Computed values

initially bare W(110), then modified (added F: 3.5 per nm²), recoil ejection of F from the surface, kick along the outward normal to the F atom, which has 2 F-W bonds to the surface and is outermost, 0.85 nm² cell at 0 K by PBEsol on r2SCAN geometries (remark: the same calculation in r2SCAN missed its lab check on differences between elements' cohesive energies) -> rigid dissociation energy for loss of neutral F (no atoms relaxed) 5.58 eV
α-quartz silica (P3221), phosphorus substitutional on silicon neighboring the oxygen vacancy, charge 0, spin 1/2, about C1 symmetry, nucleus: P with 3 O at 1.60 to 1.64 Å, part of the defect, 2.62 Å from the atom with the most spin by r2SCAN on HSE06 geometries (remark: the isotropic part lacks core polarization) -> ³¹P isotropic hyperfine interaction a_iso 1680 MHz, b(³¹P) (A∥ = a + 2b) 85.0 MHz
4H-silicon carbide (P63mc), carbon on the silicon site neighboring a fluorine substitutional on carbon, 4H polytype, charge +3, on the Si site with 4 C at 1.88 to 1.89 Å and the C site with 4 Si at 1.88 to 1.90 Å, atom: C with 3 C at 1.52 to 1.53 Å, part of the defect by r2SCAN ΔSCF (remark: such values missed their lab check; less sure, as charge may have moved towards the hole) -> C 1s core-level shift with respect to the site-averaged pristine bulk value 4.31 eV, final-state term of the C 1s CLS (referenced to the mean of all C sites in the defect-free bulk) -0.62 eV
the gas-phase dissociative ionization e⁻ + NbOF2 → NbF2⁺ + O + 2 e⁻ by PBE0-D3(BJ)//ωB97X-D3(BJ) (remark: not checked against measurements) -> minimum energy thermochemically required for the reaction at 0 K 15.14 eV
Ru(0001) (clean surface), full inhibitor layer of butylsilane (bound by SiH3(nBu) → SiC4H10* + H2), 1.57 nm² supercell, coverage of 6.3 molecules/nm² by optB88-vdW//r2SCAN+rVV10 (remark: r2SCAN+rVV10 missed its lab check on layers' densities and losses; some protons have moved) -> mean energy of reaction per molecule -2.07 eV, reaction energy for re-adsorption of the most weakly bound molecule -1.46 eV
Ge(100)-(2×1) with coadsorbed OH and H (one pair per dimer, all OH along one edge of the dimer row), band of the Ge-O stretch of OH bonded to Ge (2 modes per cell) at the reacting site after the step O-H* + SiMe3(NMe2) → O-SiMe3* + HNMe2, lateral cell size 1.3 nm² by r2SCAN+rVV10 (remark: the product may have lower forms) -> average bond length for the stretching mode 1.801 Å, Cartesian force constant of the bonded pair projected onto the bond axis 19.0 eV/Å²
gas-phase dissociative ionization e⁻ + HfBr(NMe2)3 → Hf(NMe2)3⁺ + Br + 2 e⁻ by B2GP-PLYP-D3(BJ)//ωB97X-D3(BJ) (remark: not checked against measurements) -> minimum energy thermochemically required for the reaction at 0 K 10.29 eV
N_2O≡Si dangling bond near the Si(001)/Si2N2O interface, in the amorphous Si2N2O, 3.5 Å away from interface 1 by TASK (remark: one site in one model; shallow levels aren't counted) -> stable charge state throughout the Si band gap 0.00 e
adsorbate-free (111) surface of CoSi2 with Si/Co/Si as its top three atomic layers, O atom (bonded to 3 Si of the surface) of reacted O3 (split into 2 × O (on Si) and O (on Co and Si)), coverage 0.91 × 10¹⁴ cm⁻² by PBEsol ΔSCF on r2SCAN+rVV10 geometries (remark: its lab check passed, but had no case like this; other products may be lower) -> O 1s XPS peak position on a Fermi-referenced binding-energy scale calibrated with one measured line 531.46 eV
hydroxylated monoclinic HfO2(-111) surface (2.3 terminal OH/nm², 2.3 bridging OH/nm²), O atom (in C2H6HfO2; bonded to C and Hf, and to Hf of the surface) of the adsorbed product of the step O-H* + O-Hf(OMe)3* → (O)2Hf(OMe)2* + MeOH (earlier: Hf(OMe)4 monomer binds at O-H and loses OMe as MeOH), coverage 0.76 × 10¹⁴ cm⁻² by r2SCAN ΔSCF on r2SCAN+rVV10 geometries (remark: not checked against measurements; the product may have lower forms) -> O 1s CLS vs. the central O of C–O–Hf in gaseous Hf(OMe)4 -0.47 eV, initial-state part of the O 1s shift (relative to O bonded to C and Hf in gaseous Hf(OMe)4) 0.82 eV, final-state (screening) part of the O 1s shift (relative to O bonded to C and Hf in gaseous Hf(OMe)4) -1.29 eV
monoclinic ZrO2 (P21/c), Al on Zr's site, in its lowest form at each charge by DD-r2SCAN (remark: not checked against measurements) -> relaxation volume at charge -1, Fermi level at the top of the valence band -3.5 Å³, Ω_rel for q = -1 with E_F at the conduction-band minimum -3.9 Å³, rate of change of the formation energy with equibiaxial tensile strain in (001), charge -1, Fermi level at the top of the valence band 157 meV/%, formation energy change per unit tensile strain under [100] uniaxial stress, q = -1, E_F at the valence band maximum -14 meV/%
gas-phase reaction AlH2(iPr-amd) → AlH2(CH3) + CH3CH(CH3)NCNCH(CH3)CH3, iPr-amd: N,N'-diisopropylacetamidinate by PBE0-D3(BJ) (remark: the same calculation in ωB97M-V missed its lab check on main-group barriers; the saddle lies below the separated products; a bond opens before this saddle, over an unknown barrier) -> Eyring activation enthalpy at 298 K (single step) 244.6 kJ/mol, S(TS) − S(reactants) at 298 K and 1 bar, single step 5 J/(mol K)